Simulation summary

TiVNi₂Si₃Ge in C2/m, no. 12 | r²SCAN | mean distance from Si to its 12 nearest neighbours 2.614 Å | mean distance from Ge to its 12 nearest neighbours 2.614 Å
Co2Pd3Mn4 in C2/m | r²SCAN | density of states within about 0.4 eV of the Fermi level 0.656 states/eV per atom | spin polarisation near the Fermi level -32.63 % | largest spin moment on one atom 3.739 μB
keatite (silica), V_Si (q = 0) (site 2 of 2), 36-atom cell | HSE06 | mean outward shift of the defect site's first shell of neighbours 0.058 Å | largest shift of a host atom 0.620 Å
FrNbF6 in R-3 | PET-MAD-S 1.6 (machine-learned potential) | formation energy -3.41 eV per atom
Ba2ZnO3 in C2/c, Ca substituting for Ba (site 1 of 2), 1 in 8 | DD-PBE0 | theoretical widest gap near the Fermi level 5.075 eV | theoretical gap between filled and empty levels 5.075 eV
LaO in I-43m, (110) surface, 10.5 Å film | HSEsol (remark: doubtful: it includes the strain energy of another functional's geometry) | surface energy 0.76 J/m²
Ag9Cu in P4/m, (110) surface, 4.5 Å film | LDA (remark: doubtful: it includes the strain energy of another functional's geometry) | surface energy 1.61 J/m²
Cu₆InSn in P6̄m2, no. 187 | MACE-MPA-0 (machine-learned potential) | elastic constant C44 38.92 GPa | Poisson's ratio (Hill average) 0.353 | longitudinal speed of sound in a polycrystal 4.137 km/s | transverse speed of sound in a polycrystal 1.971 km/s | elastic Debye temperature 271.2 K
Ag3Zn3In in P63/m | MACE-MPA-0 (machine-learned potential) | volume 17.3 Å³ per atom
MgCe₂Si₂ in P4/mbm, no. 127, V_Ce (q = 0), 30-atom cell | PBEsol (remark: doubtful: the average over energy may be far from the value at the Fermi level itself, and can even change the other way) | spin polarisation near the Fermi level 36.02 %
Ti₃Ga₂N in P4₁32, no. 213, C_N, 1 in 4 | HSE06 | substitution energy 2.08 eV
ZnN₂H₄Te in P2₁, no. 4, V_H (q = 0) (site 3 of 4), 32-atom cell | HSE06 | theoretical widest gap near the Fermi level 1.855 eV | theoretical gap between filled and empty levels 1.855 eV | net spin moment of the cell 1 μB